First-principles data

| formula | case | functional | result |
|---|---|---|---|
| transition state of the gas-phase oxidative addition Ru(acac)2(CO) + CH3CH2I → Ru(C2H5)(acac)2I(CO) | singlet path; acac: acetylacetonate | ωB97X-D3(BJ) | breaking C–I bond length 2.61 angstrom; order of the breaking carbon-iodine bond from Mayer analysis 0.43; incipient Ru–C bond distance 2.50 angstrom; Mayer bond index for the forming Ru-C bond 0.52; incipient Ru–I bond distance 2.73 angstrom; Mayer bond index for the forming Ru-I bond 0.76 |
| the transition state of the gas-phase oxidative addition Co(CH2CHCH2)(CO)2 + CH3CH2I → Co(CH2CHCH2)(C2H5)I(CO)2 | singlet path | ωB97X-D3(BJ) | breaking C–I bond length 2.50 angstrom; order of the breaking carbon-iodine bond from Mayer analysis 0.62; incipient Co–C bond distance 2.55 angstrom; Mayer bond index for the forming Co-C bond 0.33; incipient Co–I bond distance 2.58 angstrom; Mayer bond index for the forming Co-I bond 0.59 |
| gas-phase RuCl₂(CO)₂ + CH₃CH₂I → Ru(C₂H₅)Cl₂I(CO)₂ oxidative addition transition state | on the S = 0 spin surface | ωB97X-D3(BJ) | breaking C–I bond length 2.49 angstrom; order of the breaking carbon-iodine bond from Mayer analysis 0.59; incipient Ru–C bond distance 2.40 angstrom; Mayer bond index for the forming Ru-C bond 0.38; incipient Ru–I bond distance 2.72 angstrom; Mayer bond index for the forming Ru-I bond 0.67 |